{"compound": "Hf2SnGeO8", "space_group": "Immm", "method": "PBE", "formation energy [eV atom⁻¹]": -2.6}
{"compound": "Pt₂Al₃Ga", "space_group": "Pn3̄m, No. 224", "method": "PBEsol", "formation energy [eV atom⁻¹]": -0.8}